First-principles data

LAK + Boltzmann transport with a constant relaxation time run on Ag1 Pb1 Y1 in P-62m, after r2SCAN structural relaxation (remark: the same calculation in r2SCAN missed its lab check on Hall coefficients for a constant mean free path; so anisotropic that a polycrystal's value can lie far from the mean) finished: ordinary R_H (B ∥ a, B → 0, 295 K) = -50.8 ×10⁻¹⁰ m³/C, ordinary Hall coefficient R_0 in the low-field limit (T = 295 K, H ∥ c, negative for electrons) = 196 ×10⁻¹⁰ m³/C, direction-averaged ordinary low-field Hall coefficient R_H at 295 K (negative for electrons) = 31.5 ×10⁻¹⁰ m³/C
LAK + Boltzmann transport with a constant mean free path run on B12 Hf1 in Fm-3m, after r2SCAN structural relaxation (remark: the same calculation in r2SCAN missed its lab check) finished: initial slope dρ_H/dB of the ordinary Hall resistivity at 295 K (negative if electron-like) = -2.28 ×10⁻¹⁰ m³/C
PBEsol + Boltzmann transport with a constant mean free path run on HfSn in P213, r2SCAN structure (remark: the same calculation in r2SCAN missed its lab check; the lattice has imaginary phonons at 295 K in one or more functionals) finished: initial slope dρ_H/dB of the ordinary Hall resistivity at 295 K (negative if electron-like) = 2.16 ×10⁻¹⁰ m³/C
r2SCAN + Boltzmann transport with a constant mean free path run on As1 F6 Hg2 in C2/m, r2SCAN-optimized geometry with lattice parameters a < c < b (remark: this method missed its lab check; without dispersion, so weakly bound layers or chains may lie too far apart; so anisotropic that a polycrystal's value can lie far from the mean; numerically unsure, as it hardly conducts in one direction) finished: direction-averaged ordinary low-field Hall coefficient R_H at 295 K (negative for electrons) = 25.6 ×10⁻¹⁰ m³/C
HSE06 + Boltzmann transport with a constant mean free path run on Cd1 La1 Pd1 in P-62m, after r2SCAN structural relaxation (remark: the same calculation in r2SCAN missed its lab check) finished: ordinary R_H (B ∥ a, B → 0, 295 K) = -0.377 ×10⁻¹⁰ m³/C, ordinary Hall coefficient R_0 in the low-field limit (T = 295 K, H ∥ c, negative for electrons) = -3.26 ×10⁻¹⁰ m³/C, direction-averaged ordinary low-field Hall coefficient R_H at 295 K (negative for electrons) = -1.34 ×10⁻¹⁰ m³/C
LAK + Boltzmann transport with a constant mean free path run on La4C5Cl2 in C2/m, r2SCAN structure, axes b < c < a (remark: the same calculation in r2SCAN missed its lab check) finished: direction-averaged ordinary low-field Hall coefficient R_H at 295 K (negative for electrons) = -4.28 ×10⁻¹⁰ m³/C
r2SCAN+SOC + Boltzmann transport with a constant mean free path run on Zr2Ir in I4/mcm, r2SCAN structure (remark: the same calculation in r2SCAN missed its lab check; the lattice has imaginary phonons at 295 K in one or more functionals; the mean Hall coefficient's sign depends on the scattering that is assumed) finished: ordinary R_H (B ∥ a, B → 0, 295 K) = -0.883 ×10⁻¹⁰ m³/C, ordinary Hall coefficient R_0 in the low-field limit (T = 295 K, H ∥ c, negative for electrons) = -2.43 ×10⁻¹⁰ m³/C, direction-averaged ordinary low-field Hall coefficient R_H at 295 K (negative for electrons) = -1.40 ×10⁻¹⁰ m³/C
r2SCAN+SOC + Boltzmann transport with a constant relaxation time run on As2 Hf1 Ni4 in P4_2/mnm, after r2SCAN structural relaxation (remark: the same calculation in r2SCAN missed its lab check on Hall coefficients for a constant mean free path) finished: ordinary R_H (B ∥ a, B → 0, 295 K) = 1.33 ×10⁻¹⁰ m³/C, ordinary Hall coefficient R_0 in the low-field limit (T = 295 K, H ∥ c, negative for electrons) = 2.59 ×10⁻¹⁰ m³/C, direction-averaged ordinary low-field Hall coefficient R_H at 295 K (negative for electrons) = 1.75 ×10⁻¹⁰ m³/C
LAK + Boltzmann transport with a constant relaxation time run on In1 Rh1 Y1 in P-62m, after r2SCAN structural relaxation (remark: the same calculation in r2SCAN missed its lab check on Hall coefficients for a constant mean free path; so anisotropic that a polycrystal's value can lie far from the mean) finished: ordinary R_H (B ∥ a, B → 0, 295 K) = -1.31 ×10⁻¹⁰ m³/C, ordinary Hall coefficient R_0 in the low-field limit (T = 295 K, H ∥ c, negative for electrons) = -8.39 ×10⁻¹⁰ m³/C, direction-averaged ordinary low-field Hall coefficient R_H at 295 K (negative for electrons) = -3.67 ×10⁻¹⁰ m³/C
HSE06 + Boltzmann transport with a constant mean free path run on SrPtSi in P213, r2SCAN structure (remark: the same calculation in r2SCAN missed its lab check) finished: initial slope dρ_H/dB of the ordinary Hall resistivity at 295 K (negative if electron-like) = 11.5 ×10⁻¹⁰ m³/C
HSE06 + Boltzmann transport with a constant mean free path run on Pt1 Sn4 in Ccce, r2SCAN cell and atomic positions, with b > a > c (remark: the same calculation in r2SCAN missed its lab check; a component's sign depends on the scattering that is assumed) finished: ordinary R_H (B ∥ a, B → 0, 295 K) = -4.34 ×10⁻¹⁰ m³/C, ordinary Hall coefficient for B ∥ b and ω_cτ ≪ 1 at 295 K (R_H < 0 for electrons) = 8.50 ×10⁻¹⁰ m³/C, ordinary Hall coefficient R_0 in the low-field limit (T = 295 K, H ∥ c, negative for electrons) = 3.81 ×10⁻¹⁰ m³/C, direction-averaged ordinary low-field Hall coefficient R_H at 295 K (negative for electrons) = 2.65 ×10⁻¹⁰ m³/C
LAK + Boltzmann transport with a constant relaxation time run on Ga1 Pd1 in P2_13, after r2SCAN structural relaxation (remark: the same calculation in r2SCAN missed its lab check on Hall coefficients for a constant mean free path) finished: initial slope dρ_H/dB of the ordinary Hall resistivity at 295 K (negative if electron-like) = 2.86 ×10⁻¹⁰ m³/C
HSE06 + Boltzmann transport with a constant relaxation time run on P1 Sn1 Sr1 in P4/nmm, after r2SCAN structural relaxation (remark: the same calculation in r2SCAN missed its lab check on Hall coefficients for a constant mean free path; without dispersion, so weakly bound layers or chains may lie too far apart; so anisotropic that a polycrystal's value can lie far from the mean) finished: ordinary R_H (B ∥ a, B → 0, 295 K) = -6.18 ×10⁻¹⁰ m³/C, ordinary Hall coefficient R_0 in the low-field limit (T = 295 K, H ∥ c, negative for electrons) = -2.78 ×10⁻¹⁰ m³/C, direction-averaged ordinary low-field Hall coefficient R_H at 295 K (negative for electrons) = -5.05 ×10⁻¹⁰ m³/C
r2SCAN + Boltzmann transport with a constant mean free path run on Li2LaTa2O7 in I4/mmm, r2SCAN structure (remark: this method missed its lab check; the mean Hall coefficient's sign depends on the scattering that is assumed; so anisotropic that a polycrystal's value can lie far from the mean; numerically unsure, as it hardly conducts in one direction) finished: ordinary R_H (B ∥ a, B → 0, 295 K) = -4.46 ×10⁻¹⁰ m³/C, ordinary Hall coefficient R_0 in the low-field limit (T = 295 K, H ∥ c, negative for electrons) = -8.94 ×10⁻¹⁰ m³/C, direction-averaged ordinary low-field Hall coefficient R_H at 295 K (negative for electrons) = -5.96 ×10⁻¹⁰ m³/C
r2SCAN + Boltzmann transport with a constant relaxation time run on PdSn3 in Cmce, r2SCAN structure, axes b < c < a (remark: this method missed its lab check on Hall coefficients for a constant mean free path) finished: ordinary R_H (B ∥ a, B → 0, 295 K) = -6.92 ×10⁻¹⁰ m³/C, ordinary Hall coefficient for B ∥ b and ω_cτ ≪ 1 at 295 K (R_H < 0 for electrons) = 1.17 ×10⁻¹⁰ m³/C, ordinary Hall coefficient R_0 in the low-field limit (T = 295 K, H ∥ c, negative for electrons) = -1.31 ×10⁻¹⁰ m³/C, direction-averaged ordinary low-field Hall coefficient R_H at 295 K (negative for electrons) = -2.35 ×10⁻¹⁰ m³/C
HSE06 + Boltzmann transport with a constant mean free path run on Pt3 Ta1 in Pmmn, r2SCAN-optimized geometry with lattice parameters a < c < b (remark: the same calculation in r2SCAN missed its lab check; so anisotropic that a polycrystal's value can lie far from the mean) finished: ordinary R_H (B ∥ a, B → 0, 295 K) = 4.82 ×10⁻¹⁰ m³/C, ordinary Hall coefficient for B ∥ b and ω_cτ ≪ 1 at 295 K (R_H < 0 for electrons) = -0.203 ×10⁻¹⁰ m³/C, ordinary Hall coefficient R_0 in the low-field limit (T = 295 K, H ∥ c, negative for electrons) = 1.28 ×10⁻¹⁰ m³/C, direction-averaged ordinary low-field Hall coefficient R_H at 295 K (negative for electrons) = 1.97 ×10⁻¹⁰ m³/C
r2SCAN+SOC + Boltzmann transport with a constant mean free path run on ZrIr in Cmcm, r2SCAN structure, axes a < c < b (remark: the same calculation in r2SCAN missed its lab check; a component's sign depends on the scattering that is assumed; so anisotropic that a polycrystal's value can lie far from the mean) finished: ordinary R_H (B ∥ a, B → 0, 295 K) = 11.7 ×10⁻¹⁰ m³/C, ordinary Hall coefficient for B ∥ b and ω_cτ ≪ 1 at 295 K (R_H < 0 for electrons) = 0.998 ×10⁻¹⁰ m³/C, ordinary Hall coefficient R_0 in the low-field limit (T = 295 K, H ∥ c, negative for electrons) = 3.47 ×10⁻¹⁰ m³/C, direction-averaged ordinary low-field Hall coefficient R_H at 295 K (negative for electrons) = 5.38 ×10⁻¹⁰ m³/C
LAK + Boltzmann transport with a constant mean free path run on Mg3Pt in P63/mmc, r2SCAN structure (remark: the same calculation in r2SCAN missed its lab check; a component's sign depends on the scattering that is assumed) finished: ordinary R_H (B ∥ a, B → 0, 295 K) = -0.326 ×10⁻¹⁰ m³/C, ordinary Hall coefficient R_0 in the low-field limit (T = 295 K, H ∥ c, negative for electrons) = 1.18 ×10⁻¹⁰ m³/C, direction-averaged ordinary low-field Hall coefficient R_H at 295 K (negative for electrons) = 0.174 ×10⁻¹⁰ m³/C
r2SCAN+SOC + Boltzmann transport with a constant mean free path run on Au5 K1 in P6/mmm, after r2SCAN structural relaxation (remark: the same calculation in r2SCAN missed its lab check) finished: ordinary R_H (B ∥ a, B → 0, 295 K) = -1.42 ×10⁻¹⁰ m³/C, ordinary Hall coefficient R_0 in the low-field limit (T = 295 K, H ∥ c, negative for electrons) = -4.14 ×10⁻¹⁰ m³/C, direction-averaged ordinary low-field Hall coefficient R_H at 295 K (negative for electrons) = -2.33 ×10⁻¹⁰ m³/C
LAK + Boltzmann transport with a constant relaxation time run on In1 Pd5 Se1 in P4/mmm, after r2SCAN structural relaxation (remark: the same calculation in r2SCAN missed its lab check on Hall coefficients for a constant mean free path) finished: ordinary R_H (B ∥ a, B → 0, 295 K) = -4.05 ×10⁻¹⁰ m³/C, ordinary Hall coefficient R_0 in the low-field limit (T = 295 K, H ∥ c, negative for electrons) = -1.02 ×10⁻¹⁰ m³/C, direction-averaged ordinary low-field Hall coefficient R_H at 295 K (negative for electrons) = -3.04 ×10⁻¹⁰ m³/C
r2SCAN + Boltzmann transport with a constant relaxation time run on AuCd-type MoPt, relaxed using the r2SCAN functional, b the shortest axis and c the longest (remark: this method missed its lab check on Hall coefficients for a constant mean free path; so anisotropic that a polycrystal's value can lie far from the mean) finished: ordinary R_H (B ∥ a, B → 0, 295 K) = 3.14 ×10⁻¹⁰ m³/C, ordinary Hall coefficient for B ∥ b and ω_cτ ≪ 1 at 295 K (R_H < 0 for electrons) = 5.76 ×10⁻¹⁰ m³/C, ordinary Hall coefficient R_0 in the low-field limit (T = 295 K, H ∥ c, negative for electrons) = 1.38 ×10⁻¹⁰ m³/C, direction-averaged ordinary low-field Hall coefficient R_H at 295 K (negative for electrons) = 3.42 ×10⁻¹⁰ m³/C
PBEsol + Boltzmann transport with a constant relaxation time run on Pt1 Sc1 Si1 in Pnma, relaxed using the r2SCAN functional, b the shortest axis and c the longest (remark: the same calculation in r2SCAN missed its lab check on Hall coefficients for a constant mean free path; so anisotropic that a polycrystal's value can lie far from the mean) finished: ordinary R_H (B ∥ a, B → 0, 295 K) = 5.44 ×10⁻¹⁰ m³/C, ordinary Hall coefficient for B ∥ b and ω_cτ ≪ 1 at 295 K (R_H < 0 for electrons) = 0.847 ×10⁻¹⁰ m³/C, ordinary Hall coefficient R_0 in the low-field limit (T = 295 K, H ∥ c, negative for electrons) = 2.36 ×10⁻¹⁰ m³/C, direction-averaged ordinary low-field Hall coefficient R_H at 295 K (negative for electrons) = 2.88 ×10⁻¹⁰ m³/C
PBEsol + Boltzmann transport with a constant mean free path run on Ti2GeC MAX phase in P6_3/mmc, after r2SCAN structural relaxation (remark: the same calculation in r2SCAN missed its lab check; a component's sign depends on the scattering that is assumed) finished: ordinary R_H (B ∥ a, B → 0, 295 K) = -1.51 ×10⁻¹⁰ m³/C, ordinary Hall coefficient R_0 in the low-field limit (T = 295 K, H ∥ c, negative for electrons) = -2.29 ×10⁻¹⁰ m³/C, direction-averaged ordinary low-field Hall coefficient R_H at 295 K (negative for electrons) = -1.77 ×10⁻¹⁰ m³/C
r2SCAN+SOC + Boltzmann transport with a constant relaxation time run on Ba1 Ge2 Mg2 in I4/mmm, after r2SCAN structural relaxation (remark: the same calculation in r2SCAN missed its lab check on Hall coefficients for a constant mean free path; the mean Hall coefficient's sign depends on the scattering that is assumed) finished: ordinary R_H (B ∥ a, B → 0, 295 K) = 12.9 ×10⁻¹⁰ m³/C, ordinary Hall coefficient R_0 in the low-field limit (T = 295 K, H ∥ c, negative for electrons) = 14.8 ×10⁻¹⁰ m³/C, direction-averaged ordinary low-field Hall coefficient R_H at 295 K (negative for electrons) = 13.5 ×10⁻¹⁰ m³/C
LAK + Boltzmann transport with a constant mean free path run on Pd3As in I-4, r2SCAN structure (remark: the same calculation in r2SCAN missed its lab check; the mean Hall coefficient's sign depends on the scattering that is assumed; so anisotropic that a polycrystal's value can lie far from the mean) finished: ordinary R_H (B ∥ a, B → 0, 295 K) = 0.599 ×10⁻¹⁰ m³/C, ordinary Hall coefficient R_0 in the low-field limit (T = 295 K, H ∥ c, negative for electrons) = -6.13 ×10⁻¹⁰ m³/C, direction-averaged ordinary low-field Hall coefficient R_H at 295 K (negative for electrons) = -1.64 ×10⁻¹⁰ m³/C
PBEsol + Boltzmann transport with a constant relaxation time run on α-ThSi2-type LaSi2, after r2SCAN structural relaxation (remark: the same calculation in r2SCAN missed its lab check on Hall coefficients for a constant mean free path) finished: ordinary R_H (B ∥ a, B → 0, 295 K) = -2.83 ×10⁻¹⁰ m³/C, ordinary Hall coefficient R_0 in the low-field limit (T = 295 K, H ∥ c, negative for electrons) = 0.786 ×10⁻¹⁰ m³/C, direction-averaged ordinary low-field Hall coefficient R_H at 295 K (negative for electrons) = -1.63 ×10⁻¹⁰ m³/C
r2SCAN+SOC + Boltzmann transport with a constant mean free path run on Ta3Be2 in P4/mbm, r2SCAN structure (remark: the same calculation in r2SCAN missed its lab check) finished: ordinary R_H (B ∥ a, B → 0, 295 K) = 0.852 ×10⁻¹⁰ m³/C, ordinary Hall coefficient R_0 in the low-field limit (T = 295 K, H ∥ c, negative for electrons) = 2.63 ×10⁻¹⁰ m³/C, direction-averaged ordinary low-field Hall coefficient R_H at 295 K (negative for electrons) = 1.45 ×10⁻¹⁰ m³/C
LAK + Boltzmann transport with a constant mean free path run on NiTe in R-3m, r2SCAN structure (remark: the same calculation in r2SCAN missed its lab check; without dispersion, so weakly bound layers or chains may lie too far apart) finished: ordinary R_H (B ∥ a, B → 0, 295 K) = 1.83 ×10⁻¹⁰ m³/C, ordinary Hall coefficient R_0 in the low-field limit (T = 295 K, H ∥ c, negative for electrons) = 2.40 ×10⁻¹⁰ m³/C, direction-averaged ordinary low-field Hall coefficient R_H at 295 K (negative for electrons) = 2.02 ×10⁻¹⁰ m³/C
r2SCAN+SOC + Boltzmann transport with a constant mean free path run on 1T-Nb2CS2 in P-3m1, r2SCAN structure (remark: the same calculation in r2SCAN missed its lab check; without dispersion, so weakly bound layers or chains may lie too far apart; so anisotropic that a polycrystal's value can lie far from the mean; numerically unsure, as it hardly conducts in one direction) finished: ordinary R_H (B ∥ a, B → 0, 295 K) = -3.49 ×10⁻¹⁰ m³/C, ordinary Hall coefficient R_0 in the low-field limit (T = 295 K, H ∥ c, negative for electrons) = -6.23 ×10⁻¹⁰ m³/C, direction-averaged ordinary low-field Hall coefficient R_H at 295 K (negative for electrons) = -4.41 ×10⁻¹⁰ m³/C
HSE06 + Boltzmann transport with a constant mean free path run on Zr2Cd in I4/mmm, r2SCAN structure (remark: the same calculation in r2SCAN missed its lab check; a component's sign depends on the scattering that is assumed) finished: ordinary R_H (B ∥ a, B → 0, 295 K) = 6.88 ×10⁻¹⁰ m³/C, ordinary Hall coefficient R_0 in the low-field limit (T = 295 K, H ∥ c, negative for electrons) = -3.11 ×10⁻¹⁰ m³/C, direction-averaged ordinary low-field Hall coefficient R_H at 295 K (negative for electrons) = 3.55 ×10⁻¹⁰ m³/C
LAK + Boltzmann transport with a constant relaxation time run on Ni3Sn2 in Pnma, r2SCAN structure, axes b < a < c (remark: the same calculation in r2SCAN missed its lab check on Hall coefficients for a constant mean free path) finished: ordinary R_H (B ∥ a, B → 0, 295 K) = 1.60 ×10⁻¹⁰ m³/C, ordinary Hall coefficient for B ∥ b and ω_cτ ≪ 1 at 295 K (R_H < 0 for electrons) = 3.62 ×10⁻¹⁰ m³/C, ordinary Hall coefficient R_0 in the low-field limit (T = 295 K, H ∥ c, negative for electrons) = -1.08 ×10⁻¹⁰ m³/C, direction-averaged ordinary low-field Hall coefficient R_H at 295 K (negative for electrons) = 1.38 ×10⁻¹⁰ m³/C
HSE06 + Boltzmann transport with a constant relaxation time run on Pd2 Si1 Y1 in Pnma, r²SCAN geometry, cell setting with c < b < a (remark: the same calculation in r2SCAN missed its lab check on Hall coefficients for a constant mean free path; so anisotropic that a polycrystal's value can lie far from the mean) finished: ordinary R_H (B ∥ a, B → 0, 295 K) = -12.4 ×10⁻¹⁰ m³/C, ordinary Hall coefficient for B ∥ b and ω_cτ ≪ 1 at 295 K (R_H < 0 for electrons) = 1.92 ×10⁻¹⁰ m³/C, ordinary Hall coefficient R_0 in the low-field limit (T = 295 K, H ∥ c, negative for electrons) = -6.04 ×10⁻¹⁰ m³/C, direction-averaged ordinary low-field Hall coefficient R_H at 295 K (negative for electrons) = -5.52 ×10⁻¹⁰ m³/C